Computed values

According to r2SCAN+rVV10, a neutral Si atom on Ga's site in clean (110)-oriented GaSb surface (1.58 nm² cell) has a mean length of the Si atom's bonds to the host (in the top atomic layer) of 2.59 Å, a mean length of the Si atom's bonds to the host (in the second atomic layer) of 2.61 Å, a mean length of the Si atom's bonds to the host (in the third atomic layer) of 2.62 Å, a mean length of the Si atom's bonds to the host (in the fourth atomic layer) of 2.62 Å and a mean length of the Si atom's bonds to the host (in the sixth atomic layer) of 2.63 Å.